Calculated properties

orthorhombic HfO$_{2}$ (hafnium(IV) oxide) [#29], Sc on the Hf site, charge +1, spin 1, about C1 symmetry, nucleus: Hf with 7 O at 2.09 to 2.22 Å, 2.14 Å from the atom with the most spin; DFT-HSE06 (remark: a lower, rearranged state exists; the electron may be partly the host's own; the isotropic part lacks core polarization); ¹⁷⁷Hf principal hyperfine coupling constant (smallest in magnitude) -9.88 MHz; ¹⁷⁷Hf HFC principal value A$_{ii}$ (second largest in magnitude) -10.2 MHz; principal component of A(¹⁷⁷Hf) with the largest absolute value -11.3 MHz
α-quartz SiO2 [P3221], Hf on Si's site next to Sn on Si's site, charge -1, spin 1/2, about C1 symmetry, nucleus: Hf with 4 O at 1.87 to 1.94 Å, part of the defect, 3.49 Å from the atom with the most spin; DFT-HSE06 (remark: a lower, rearranged state exists; the isotropic part lacks core polarization); ¹⁷⁷Hf principal hyperfine coupling constant (smallest in magnitude) 6.82 MHz; ¹⁷⁷Hf HFC principal value A$_{ii}$ (second largest in magnitude) 6.93 MHz; principal component of A(¹⁷⁷Hf) with the largest absolute value 7.55 MHz
HfZrO$_{4}$ (hafnium zirconate) [#7], La on the Zr site adjacent to F on the O site, polar orthorhombic phase, Hf and Zr in alternate (001) planes, charge -1, spin 1/2, on the O site with 1 Hf and 2 Zr at a mean 2.11 Å, about C1 symmetry, nucleus: Hf with 7 O at 2.04 to 2.25 Å, 3.48 Å from the atom with the most spin; DFT-HSE06 (remark: hardly checked against measurements for such a metal; this charge is never the stable one; the isotropic part lacks core polarization); ¹⁷⁷Hf principal hyperfine coupling constant (smallest in magnitude) 10.1 MHz; ¹⁷⁷Hf HFC principal value A$_{ii}$ (second largest in magnitude) 11.0 MHz; principal component of A(¹⁷⁷Hf) with the largest absolute value 11.3 MHz
hafnon (hafnium(IV) silicate), Mn on the Hf site, charge -1, spin 2, about C2v symmetry, nucleus: Hf with 8 O at 2.01 to 2.28 Å, 3.64 Å from the atom with the most spin, mean of 2 alike; DFT-HSE06 (remark: hardly checked against measurements for such a metal; the isotropic part lacks core polarization); ¹⁷⁷Hf principal hyperfine coupling constant (smallest in magnitude) 0.45 MHz; ¹⁷⁷Hf HFC principal value A$_{ii}$ (second largest in magnitude) 0.54 MHz; principal component of A(¹⁷⁷Hf) with the largest absolute value 0.86 MHz
A-type lanthanum sesquioxide, N on the O site adjacent to Hf on the La site, charge +1, spin 1/2, on the O site with 6 La at a mean 2.73 Å, about C1 symmetry, nucleus: Hf with 5 O at 2.04 to 2.19 Å and 1 N at 2.32 Å, part of the defect, 2.32 Å from the atom with the most spin; DFT-HSE06 (remark: this charge is never the stable one; the isotropic part lacks core polarization); ¹⁷⁷Hf principal hyperfine coupling constant (smallest in magnitude) -17.4 MHz; ¹⁷⁷Hf HFC principal value A$_{ii}$ (second largest in magnitude) -18.3 MHz; principal component of A(¹⁷⁷Hf) with the largest absolute value -18.9 MHz